First-principles data

| Formula | Symmetry | Functional | Remark | Result |
|---|---|---|---|---|
| CsTlTaSI5 | Imm2 | r2SCAN | doubtful | hole effective mass (harmonic mean over directions) 0.967 m_e |
| BaPbS2 | Pm | PBEsol | - | hole effective mass (harmonic mean over directions) 0.401 m_e; modulus of rigidity (Hill average) 16.37 GPa; Young's modulus (Voigt–Reuss–Hill average) 42.97 GPa; Poisson's ratio ν_H in the Hill approximation 0.312; aggregate compressional wave velocity V_P 3.230 km/s |
| GaB2NP2 | P3m1 | BLYP | - | hole effective mass (harmonic mean over directions) 0.380 m_e |
| CaMgSi2N4 | I-4 | PBEsol | doubtful | hole effective mass (harmonic mean over directions) 1.863 m_e |
| SrN3F | P2_1/m | r2SCAN | doubtful | hole effective mass (harmonic mean over directions) 2.293 m_e |
| CsLiHgSe2 | I-4m2 | r2SCAN | - | hole effective mass (harmonic mean over directions) 0.469 m_e |
| ordered BCl1.5I1.5 | Pm | rVV10 | doubtful | hole effective mass (harmonic mean over directions) 2.155 m_e |
| MgCdZn2O4 | Amm2 | LDA | - | hole effective mass (harmonic mean over directions) 0.452 m_e |